Formula & Symmetry & Case & Method & Remark & Result \\
\hline
non-crystalline Ga-Zn oxide of metal composition Ga:Zn = 2:1 & - & O atom (bonded to 2 Ga and 1 Zn at 1.84 to 2.02 Å), quenched sample no. 7, free of defects & HSE06 on r2SCAN geometries & such values missed their lab check; a learned potential made the glass & ¹⁷O C_Q 6.44 MHz \\
wurtzite GaN & P63mc & F on N's site next to Sc on Ga's site, net spin 1 μB at charge +1 and 0 μB at charge 0 & HSE06 & one charge is never the lowest (negative U); it has rearranged away from the named sites & ΔQ (+1/0) 4.53 amu^½ Å; ΔR$_{max}$ between charge states +1 and 0 0.57 Å \\
ScAl & Pm-3m & Si on Al's site & optB86b-vdW on r2SCAN geometries & not checked against measurements & defect formation energy of dissolved Si, chemical potentials fixed by bulk Si and bulk Al -0.02 eV \\
ordered Hf$_{0.5}$Zr$_{0.5}$O$_2$ & Pc & nitrogen incorporated on the oxygen sublattice neighboring aluminum incorporated on the zirconium sublattice, polar orthorhombic phase, Hf and Zr in alternate (001) planes, charge +1, spin 1/2, on the O site with 1 Hf and 2 Zr at a mean 2.11 Å, about C1 symmetry, nucleus: Hf with 7 O at 2.05 to 2.27 Å, 3.06 Å from the atom with the most spin & PBEsol on HSE06 geometries & - & ∫(ρ↑ − ρ↓) dV over the atom's Voronoi cell 0.011 electrons \\
fourth transition state in the aqueous cleavage of the Si-Si bond of SiF3-Si(SiH3)(GeH3)2 (a cluster model of SiGe) by OH⁻ & - & 3 further explicit waters, etchant at 1 mol/L, associative path; at this point: H transfer & B3LYP-D4/C-PCM & - & silicon–silicon separation along the bond to the leaving group 4.665 Å; unsigned wavenumber of the imaginary mode 785 cm-1 \\
amorphous InGaZnO_x (In/Ga/Zn molar ratio 3/1/1) & - & O atom (bonded to 4 In; to 3 In without the defect; 3.74 Å from the defect) at an O vacancy with one H 3.4 Å away (charge -1; as H on metal; the missing O was bonded to 2 In, 1 Ga and 1 Zn; the metals nearest to the vacant site are In at 1.9 Å, In at 1.9 Å, In at 2.5 Å, Zn at 2.5 Å and Ga at 3.3 Å) & r²SCAN & not checked against measurements; a learned potential made the glass; metals trap two of the electrons, and in HSE06 such forms are almost never as stable as charge +1; without the cell's charged background, about 0.2 eV higher per unit of positive charge; with the core hole its sign may differ & initial-state O 1s binding energy relative to the average for oxygen in the defect-free film 0.18 eV; initial-state O 1s core-level binding energy shift relative to the same atom in the defect-free structure 0.48 eV \\
rutile stannic oxide & P4$_2$/mnm & magnesium incorporated on the tin sublattice, overall spin moment 3 μB when the defect charge is +1, 2 μB when it is 0 & DD-r2SCAN & the same atoms are lower as another defect; the spin is unsure & ΔQ (+1/0) 2.73 amu^½ Å; ΔR$_{max}$ between charge states +1 and 0 0.19 Å \\
N(CH3)2 adsorbed on Si-terminated Mo3Si(110) precovered with 11.8 O per nm² & - & 1.35 nm² cell & rev-vdW-DF2 & the surface itself rearranges; the layer has a lower arrangement that the search missed & net atoms-in-molecules (AIM) charge of the adsorbate -0.61 e; ΔΦ (after minus before adsorption) -0.56 eV; highest adsorbate normal-mode frequency (harmonic approximation) 3073 cm-1 \\
2H-WSe2 (P63/mmc) with Re on 2% of the W sites (3.2×10²⁰ cm⁻³) & - & bulk layered crystal, periodic array of neutral dopants, at the undoped r2SCAN+rVV10 lattice, site symmetry mm2, no spin-orbit coupling & LAK on r2SCAN+rVV10 geometries & not checked against measurements; another form is close in energy, and other methods may prefer it & conduction valley energy at k = K + 0.25(H − K) relative to the CBM in the undoped host 0.260 eV; change in the conduction valley energy at 0.25 of the K→H path relative to the band edge due to doping -0.021 eV; energy depth of the K valence valley under the valence band edge, undoped host 0.223 eV; change on doping in the depth of the valence valley at K below the valence band edge -0.008 eV \\
non-crystalline Ga-Zn oxide of metal composition Ga:Zn = 1:1 & - & Ga atom (bonded to 4 O; 2.50 Å from the defect) at interstitial H (charge -1; as a hydroxyl; nearest metals Zn at 2.4 Å, Ga at 2.5 Å, Ga at 2.6 Å, Zn at 2.6 Å and Ga at 2.9 Å) & r²SCAN & such values missed their lab check; a learned potential made the glass; metals trap two of the electrons; the sign means little, as η is near 1 & ⁷¹Ga quadrupolar coupling constant C_Q 18.3 MHz; EFG asymmetry parameter η 0.99 \\
SnS-structured monolayer GeS & - & in a form that is relaxed from a start with the two planes slid opposite ways, and the metals close together between the chalcogens, on the polar form's lattice & PBEsol & not checked against measurements & E$_{tot}$ w.r.t. the polar form 81.35 meV per 4-atom cell \\
amorphous Hf2Si2O5N2 & - & reaction Hf-N + H2 → Hf-H + H-N of one molecule with one Hf-N bond, at one 2.46 Å bond picked as typical, with the attacked Hf bonded to 5 O and 3 N, and the leaving N to 1 Si and 3 Hf at angles of 94°, 94° and 127° to the bond & transition-state theory on r2SCAN+rVV10 & not checked against measurements; a learned potential made the glass; may be several orders of magnitude too high; the search is unsure in glasses with a metal; rough, as the saddle's unstable mode wasn't resolved; a higher saddle may lie on the way; no tunnelling or back reaction & log10 of the first-order rate constant in s⁻¹ at 25 °C for a molecule adjacent to the bond -5.5; common logarithm of the rate per bond in s⁻¹ at sorption equilibrium with 1 bar of gas at 25 °C -30.6 \\
hydrogen-terminated silicon (110) with one Si-H bond per top-layer atom & - & etch step (*Si)SiCl3 → *SiCl + SiCl2(g) (SiCl2 leaving; once the site has reacted with 2 HCl), cell area 1.25 nm² & rev-vdW-DF2//r2SCAN+rVV10 & r2SCAN+rVV10 missed its lab check on barriers; a higher saddle may lie on the way; a lower path may exist; may include the relief of strain in an etched pit; other bonds change too & ΔE‡_rev (adsorbed products → TS) 1.58 eV \\
OsAl & Pm$\bar{3}$m & freestanding [110]-oriented nanowire, 0.99 nm in diameter,, 24-atom Al$_{12}$Os$_{12}$ repeat unit & RPBE on rescaled r2SCAN geometries & this method missed its lab check on elements' work functions; partly reconstructed from the ideal cut & work function Φ 4.33 eV \\
zinc-blende GaSb & F-43m & interstitial Fe & r2SCAN+rVV10 & - & minimum Fe–Ga interatomic distance in charge state +1 2.61 Å \\
polar orthorhombic (Pca21) Hf0.75Zr0.25O2 with Sr on 6.25% of the cation sites and compensating vacancies on 3.12% of the O sites & - & stress-free, one quasi-random Hf23Zr7Sr2O62 cell, uniform polarization reversal through the tetragonal structure & PBEsol & not checked against measurements; the tetragonal structure is distorted & ferroelectric switching energy barrier 61.4 meV per formula unit; ΔE(reversed − initial), same dopant site occupancy 59.7 meV per formula unit; spontaneous polarization P$_s$ (half the switched charge along c) 42.3 μC/cm2 \\
reactant complex of the gas-phase abstraction Ni(tmeda)Cl2 + NH2 → Ni(CH3N(CH3)CH2CHN(CH3)CH3)Cl2 + NH3 & - & doublet; tmeda: tetramethylethylenediamine & ωB97M-V//ωB97X-D3(BJ) & not checked against measurements; spin-contaminated & relative enthalpy at 298 K (vs. separated reactants) -41.8 kJ mol⁻¹ \\
α-cristobalite SiO2(101) with 4.9 NH2 per nm² & - & C atom (in C9H24HfN3; bonded to 3 H and N; one of 3 alike) of the adsorbed product of the step N-H* + Hf(NEtMe)4 → N-Hf(NEtMe)3* + HNEtMe, coverage 0.61 per nm² & PBEsol ΔSCF on r2SCAN+rVV10 geometries & not checked against measurements; one of several forms of this termination; the surface is metastable, as it has a lower form; the product may have lower forms & core-level shift of C 1s, referenced to C bonded to 3 H and N in isolated Hf(NEtMe)4, mean of 4 such atoms -1.02 eV \\
amorphous InGaZnO_x (In/Ga/Zn molar ratio 1/1/2) & - & hydroxyl's O at interstitial H (charge +1) & r2SCAN with half a core hole & such values missed their lab check; a learned potential made the glass; some sites include a lasting rearrangement of the glass & mean of 34 site-resolved O K-edge NEXAFS onsets (threshold of 0.25 Mb, spectra broadened by 1 eV and calibrated to the experimental peak of ZnO) 533.63 eV; 34-site minimum of the O K-shell photoabsorption threshold E$_{th}$ (0.25 Mb crossing, 1 eV smearing, calibrated to the experimental ZnO peak position) 532.51 eV; maximum O K-edge absorption onset over 34 sites (cross-section threshold 0.25 Mb, 1 eV broadening, calibrated to the measured ZnO peak) 534.55 eV; 1σ scatter of the O K-edge XAS onset over 34 sites 0.50 eV; mean O K-edge onset energy of the 4 sites coordinated by 1 Ga and 1 Zn (at a cross section of 0.25 Mb, 1 eV broadening, aligned to the experimental ZnO peak) 534.21 eV; mean O K-edge onset energy of the 7 sites coordinated by 2 In and 1 Zn (at a cross section of 0.25 Mb, 1 eV broadening, aligned to the experimental ZnO peak) 533.35 eV \\
monoclinic zirconium oxide & - & tantalum incorporated on the zirconium sublattice neighboring carbon incorporated on the oxygen sublattice, charge 0, spin 1/2, on the O site with 4 Zr at a mean 2.21 Å, about C1 symmetry, nucleus: Ta with 6 O at 1.95 to 2.28 Å and 1 C at 2.04 Å, part of the defect, 2.04 Å from the atom with the most spin & DD-PBE0 on HSE06 geometries & transition-metal guests' couplings missed their lab check; this charge is never the stable one; the PAW potential made test molecules' isotropic parts too large; the isotropic part lacks core polarization & ¹⁸¹Ta isotropic hyperfine constant a -63.4 MHz \\
germanium-I & - & single vacancy neighboring indium on a lattice site, overall spin moment 0 μB when the defect charge is -1, 1 μB when it is -2 & DD-r2SCAN & it has rearranged away from the named sites; the spin is unsure; depends on the cell's size; such values missed their lab check & full width at half maximum of the emission band at 0 K for electron capture at charge -1 0.04 eV; emission bandwidth at 0 K for hole capture by a center of charge -2 0.04 eV \\
magnesium aluminum oxide spinel & - & tin incorporated on the magnesium sublattice & HSE06 & - & minimum Sn–O interatomic distance in charge state +2 1.92 Å; displacement of Sn from the lattice site in charge state +2 0.00 Å; minimum Sn–O interatomic distance in charge state +1 2.03 Å; displacement of Sn from the lattice site in charge state +1 0.00 Å \\
IrAl & Pm$\bar{3}$m & interstitial helium, p(He) = 1 bar, compound formation neglected & r²SCAN & not checked against measurements; the real crystal is probably full of vacancies, unlike this ideal one & log₁₀ solubility of He (He/host atomic ratio) at 100 °C -86.7; log₁₀ solubility of He (He/host atomic ratio) at 400 °C -50.7; log₁₀ solubility of He (He/host atomic ratio) at 800 °C -34.0 \\
gaseous CoH(iPr-amd)⁻ & - & triplet, anion of: (N,N'-diisopropylacetamidinato)hydridocobalt & ωB97X-D3(BJ) & - & net Hirshfeld charge on the Co atom -0.17 e; q$_{Hirshfeld}$(terminal H on central Co) -0.27 e; Hirshfeld charge of the N,N'-diisopropylacetamidinate ligand -0.56 e; integrated spin density on the Co atom (Hirshfeld partitioning) 1.97; Hirshfeld spin on the terminal H bound directly to the central Co 0.00; Hirshfeld spin population on the N,N'-diisopropylacetamidinato ligand 0.03 \\